amorphous In-Ga-Zn oxide (In:Ga:Zn = 2:3:1), O atom (neighbours Ga at 1.89 Å (which has 4 O), Ga at 1.97 Å (4 O), In at 2.20 Å (5 O); 1.97 Å from the defect) at an O vacancy (charge +2; the missing O was bonded to 1 In and 2 Ga; nearest metals Ga at 2.0 Å, In at 2.0 Å, Ga at 3.0 Å, Ga at 3.1 Å and Ga at 3.5 Å)
functional: r²SCAN with a full core hole
remark: such values missed their lab check; a learned potential made the glass
shift of the onset of the O K-edge absorption (relative to the same atom without the defect): -0.32 eV
shift of the centroid of the O K-edge absorption (relative to the same atom without the defect): -0.21 eV